* hexagonal La2O3 (P-3m1, #164), Cu_{La} center, charge +1, spin 1/2, about C1 symmetry, nucleus: La with 7 O at 2.34 to 2.82 Å, 2.73 Å from the atom with the most spin: DD-PBE0 on HSE06 geometries (remark: a lower, rearranged state exists; the isotropic part lacks core polarization) isotropic hyperfine constant a_iso of ¹³⁹La -11.4 MHz, anisotropic ¹³⁹La hyperfine coupling constant b (A∥ = a + 2b) -1.20 MHz